| formula | case | method | remark | result |
|---|---|---|---|---|
| As substituting for Si at the coincidence interface of Si-terminated CoSi2(111) with bcc Ta(110) | one solute atom per 1.22 nm², matched at 5:8 surface cells, rotated by 24.7°, Ta strained by 0.5% and -1.5% | r2SCAN | not checked against measurements; an idealized interface, with no sites tried inside the Ta | segregation energy from a substitutional site in bulk CoSi2 (negative if bound) (most stable site) -0.34 eV |
| Si-site Ti at the coincidence heterointerface of CoSi₂(111) (Si termination) with Ru(0001) | solute at the most open Si position (substitutional), 0.86 nm² per solute, 7:13 matched surface cells, 5.2° in-plane twist, 2% and 2% strain on Ru | r2SCAN | not checked against measurements; an idealized interface, with no sites tried inside the Ru | segregation energy from a substitutional site in bulk CoSi2 (negative if bound) -0.52 eV |